Computed values

We ran DFT (PBE) on the (010) surface plane of Ta2WMo3 (space group Amm2, #38) (t_film = 4.6 Å) and found that its calculated band gap is 0.00 eV.

When Al2GaF9 (space group P-3m1, #164) is calculated with SevenNet-0 (machine-learned potential) (remark: doubtful: the cell and its end members may not have kept one structure), the energy of mixing from AlF3 and GaF3 in the Pm-3m structure is 6.437 meV/atom.

We ran DFT (PBEsol) on CuMnSb (space group I-4m2, #119) and found that its lattice constant a is 4.236 Å and its lattice constant c is 5.945 Å.

When WMoS2Se2 (space group P-6m2, #187) is calculated with SevenNet-0+D3(BJ) (machine-learned potential), the energy of formation is -0.84 eV per atom.

When Ta4NbC5 (space group C2/m, #12) is calculated with DFT (PBEsol), the density of states within about 0.4 eV of the Fermi level is 0.325 states/eV per atom.

We ran DFT (PBEsol) on Sn-site Ga in SnGeSiN4 (space group Cc, #9) (1 out of 4) and found that its lattice constant a is 6.855 Å, its lattice constant b is 9.829 Å, its lattice constant c is 5.929 Å, its mean distance from the doped site to its 4 nearest neighbours is 1.879 Å and its change in volume per atom is -1.771 %.

We ran DFT (PBEsol) on the (010) surface plane of orthorhombic dinickel germanide (t_film = 7.6 Å) and found that its surface energy is 1.83 J/m².

We ran SevenNet-0 (machine-learned potential) on Co2Cr3FeO8 (space group R-3m, #166) (remark: not the ground state) and found that its bulk modulus is 161 GPa.

When ThPd4Al8 (space group C2/m, #12) is calculated with r2SCAN meta-GGA, the density of states within about 0.4 eV of the Fermi level is 0.318 states/eV per atom.

We ran r2SCAN meta-GGA on a (10-10) surface slab of PtSn (about 7 Å thick, with lead in place of the outermost tin) (remark: doubtful) and found that its work function is 3.99 eV.

We ran PBE+D3(BJ) on InScTe3 (space group Cm, #8) and found that its lattice constant a is 7.196 Å, its lattice constant b is 4.171 Å, its lattice constant c is 10.23 Å, its density is 6.047 g/cm³, its mean distance to the nearest neighbour is 2.877 Å and its mean distance from In to its 6 nearest neighbours is 3.012 Å.

When WC-type tantalum(IV) carbide is calculated with DFT (PBE), the density of states within about 0.4 eV of the Fermi level is 0.735 states/eV per atom.

We ran PBE+D3(BJ) on a nanosheet of hafnium(IV) sulfide (HfS2) (space group P63/mmc, #194) (2-layer slab) and found that its electron affinity is 5.91 eV.

When the (001) surface plane of HfZr2N3 (space group I4/mmm, #139) (t_film = 20.4 Å) is calculated with PET-OMat-S (machine-learned potential), the surface energy is 1.29 J/m².

We ran MACE-MPA-0+D3(BJ) (machine-learned potential) on InGa2Al3As2P4 (space group P1, #1) and found that its energy of formation is -0.41 eV per atom.

We ran DFT-LDA on Nb substituting for W in WMoSe4 (space group P-3m1) (1 in 6) (remark: doubtful) and found that its net spin moment of the cell is 0.000 μB and its largest spin moment on one atom is 0.000 μB.